Calculations on a free-standing (11-20) slab, 0.44 nm thick, of hexagonal tantalum nitride in P-6m2 (3 atomic layers, 300 K, current along [1-100]) with PBEsol on rescaled r2SCAN geometries (remark: not checked against measurements) yield a ballistic conductance per width (Fermi level shifted by -0.2 eV) of 4.09 G₀/nm, a ballistic conductance per width (Fermi level shifted by -0.1 eV) of 4.04 G₀/nm, a ballistic conductance per width (Fermi level shifted by +0.1 eV) of 3.71 G₀/nm and a ballistic conductance per width (Fermi level shifted by +0.2 eV) of 3.32 G₀/nm.

With RPBE on rescaled r2SCAN geometries, we obtain for a free-standing (111) slab, 0.24 nm thick, of cubic scandium trialuminide in Pm-3m (1 atomic layer, 300 K, current along [10-1]) (remark: not checked against measurements) a ballistic conductance per width of 2.47 G₀/nm, a ballistic conductance per cross-sectional area of 0.801 ×10¹⁵ S/m², a ratio to the bulk's ballistic conductance per area of 1.43 and a ratio to the bulk's conductivity (at the same constant relaxation time) of 0.930.

With RPBE on rescaled r2SCAN geometries, we obtain for a free-standing (110) slab, 0.88 nm thick, of cubic copper in Fm-3m (7 atomic layers, 300 K, current along [1-10]) (remark: not checked against measurements) a ballistic conductance per width of 13.5 G₀/nm, a ballistic conductance per cross-sectional area of 1.15 ×10¹⁵ S/m², a ratio to the bulk's ballistic conductance per area of 1.03 and a ratio to the bulk's conductivity (at the same constant relaxation time) of 1.00.

Calculations on a free-standing (100) slab, 0.63 nm thick, of cubic molybdenum in Im-3m (4 atomic layers, with 10.1 Cl atoms/nm² adsorbed in an ordered layer on the top face, 300 K, current along [001]) with PBEsol on rescaled r2SCAN geometries (remark: not checked against measurements; the adsorbed atoms are so close that they probably repel and overlap) yield a ballistic conductance per width (Fermi level shifted by -0.2 eV) of 8.35 G₀/nm, a ballistic conductance per width (Fermi level shifted by -0.1 eV) of 6.58 G₀/nm, a ballistic conductance per width (Fermi level shifted by +0.1 eV) of 6.30 G₀/nm and a ballistic conductance per width (Fermi level shifted by +0.2 eV) of 7.18 G₀/nm.

Calculations on a free-standing 0.31 nm thick (111) film of CoSi2 in Fm-3m (3 atomic layers, both faces Si-terminated and cut 0.77 Å above the next Co layer, 300 K, current along [1-21]) with PBEsol on rescaled r2SCAN geometries (remark: not checked against measurements) yield a ballistic conductance per width of 4.40 G₀/nm, a ballistic conductance per cross-sectional area of 1.11 ×10¹⁵ S/m², a ratio to the bulk's ballistic conductance per area of 1.36 and a ratio to the bulk's conductivity (at the same constant relaxation time) of 1.49.

With r²SCAN, we obtain for a free-standing 1.68 nm thick (10-10) film of MoP in P-6m2 (12 atomic layers, unlike faces with the top one P-terminated, 300 K, current along [1-210]) (remark: not checked against measurements) a ballistic conductance per width (Fermi level shifted by -0.2 eV) of 11.7 G₀/nm, a ballistic conductance per width (Fermi level shifted by -0.1 eV) of 12.0 G₀/nm, a ballistic conductance per width (Fermi level shifted by +0.1 eV) of 11.5 G₀/nm and a ballistic conductance per width (Fermi level shifted by +0.2 eV) of 11.3 G₀/nm.

With RPBE on rescaled r2SCAN geometries, we obtain for a free-standing 0.66 nm thick (111) film of Rh in Fm-3m (3 atomic layers, with 8 F atoms/nm² adsorbed in an ordered layer on the top face, 300 K, current along [10-1]) (remark: not checked against measurements) a ballistic conductance per width of 13.4 G₀/nm, a ballistic conductance per cross-sectional area of 1.55 ×10¹⁵ S/m², a ratio to the bulk's ballistic conductance per area of 0.686, a ratio to the bulk's conductivity (at the same constant relaxation time) of 0.469 and a ratio to the clean film's ballistic conductance (along the same crystal direction) of 0.764.

With PBEsol on rescaled r2SCAN geometries, we obtain for a free-standing (100) slab, 0.56 nm thick, of orthorhombic platinum silicide in Pnma (8 atomic layers, both faces Si-terminated and cut 0.96 Å above the next Pt layer, 300 K, current along [001]) (remark: not checked against measurements) a ballistic conductance per width of 5.26 G₀/nm, a ballistic conductance per cross-sectional area of 0.729 ×10¹⁵ S/m², a ratio to the bulk's ballistic conductance per area of 1.83 and a ratio to the bulk's conductivity (at the same constant relaxation time) of 1.34.

With PBEsol, we obtain for a free-standing (111) slab, 4.07 nm thick, of cubic platinum in Fm-3m (18 atomic layers, 300 K, current along [10-1]) (remark: not checked against measurements) a ballistic conductance per width of 96.9 G₀/nm, a ballistic conductance per cross-sectional area of 1.85 ×10¹⁵ S/m², a ratio to the bulk's ballistic conductance per area of 0.863 and a ratio to the bulk's conductivity (at the same constant relaxation time) of 0.707.

Calculations on a free-standing (111) slab, 0.4 nm thick, of cubic zirconium nitride in Fm-3m (3 atomic layers, both faces Zr-terminated, 300 K, current along [1-21]) with RPBE on rescaled r2SCAN geometries (remark: not checked against measurements) yield a ballistic conductance per width of 5.47 G₀/nm, a ballistic conductance per cross-sectional area of 1.06 ×10¹⁵ S/m², a ratio to the bulk's ballistic conductance per area of 0.949, a ratio to the bulk's conductivity (at the same constant relaxation time) of 0.469 and a share of the ballistic conductance in the majority spin channel of 27 %.

Calculations on a free-standing (010) slab, 0.67 nm thick, of orthorhombic nickel monosilicide in Pnma (4 atomic layers, with 3.5 O atoms/nm² adsorbed in an ordered layer on the top face, 300 K, current along [100]) with PBEsol on rescaled r2SCAN geometries (remark: not checked against measurements) yield a ballistic conductance per width of 3.47 G₀/nm, a ballistic conductance per cross-sectional area of 0.404 ×10¹⁵ S/m², a ratio to the bulk's ballistic conductance per area of 0.617, a ratio to the bulk's conductivity (at the same constant relaxation time) of 0.304 and a ratio to the clean film's ballistic conductance (along the same crystal direction) of 0.586.

With PBEsol on rescaled r2SCAN geometries, we obtain for a free-standing 0.24 nm thick (100) film of PtAl in P213 (2 atomic layers, both faces Al/Pt-terminated and cut 0.92 Å above the next Al/Pt layer, 300 K, current along the more conductive in-plane <100> axis) (remark: not checked against measurements) a ballistic conductance per width (Fermi level shifted by -0.2 eV) of 4.08 G₀/nm, a ballistic conductance per width (Fermi level shifted by -0.1 eV) of 4.20 G₀/nm, a ballistic conductance per width (Fermi level shifted by +0.1 eV) of 3.69 G₀/nm and a ballistic conductance per width (Fermi level shifted by +0.2 eV) of 3.46 G₀/nm.